Calculated properties

When Cd2ZnSeTe2 (space group P3m1) is calculated with DFT (PBEsol) (remark: without LO-TO splitting), the top zone-centre optical mode is 211 cm-1.